Calculated properties

## anatase TiO₂, Sc replacing Ti (Sc_Ti), charge 0, spin 1/2, about C2v symmetry, nucleus: Sc with 6 O at 2.03 to 2.24 Å, part of the defect, 2.24 Å from the atom with the most spin
DD-PBE0 on HSE06 geometries results
remark: transition-metal guests' couplings missed their lab check; a lower, rearranged state exists
Fermi contact hyperfine coupling of ⁴⁵Sc: -9.00 MHz
anisotropic hyperfine constant b of ⁴⁵Sc (A∥ = a + 2b): -0.26 MHz